At the DFT-r2SCAN level, EuPtGe3 in I4mm (remark: doubtful) shows a density of states within about 0.2 eV of the Fermi level of 0.522 states/eV per atom and a spin polarisation near the Fermi level of 38.33 %.
At the DFT (LDA) level, the point defect Sc_W in a sheet of WSe₂ (tungsten selenide) (dopant: Sc, 25%) shows a work function of 5.52 eV.